Simulation summary

compound & case & theory & remark & separation of cation layers 1 and 2 (layer 1 outermost, mean of the two faces) [Å] & separation of cation layers 2 and 3 (layer 1 outermost, mean of the two faces) [Å] & separation of cation layers 3 and 4 (layer 1 outermost, mean of the two faces) [Å] & separation of cation layers 4 and 5 (layer 1 outermost, mean of the two faces) [Å] & separation of cation layers 5 and 6 (layer 1 outermost, mean of the two faces) [Å] & separation of cation layers 6 and 7 (layer 1 outermost, mean of the two faces) [Å] \\
\hline
substrate-free alpha-Al$_{2}$O$_{3}$ film (R$\bar{3}$c corundum) with (10$\bar{1}$0) orientation and 13 layers of cations & indexed on a 4.8 × 4.8 × 13.0 Å cell, bare & r2SCAN+rVV10 & not checked against measurements & 1.373 & 1.469 & 1.326 & 1.403 & 1.360 & 1.375 \\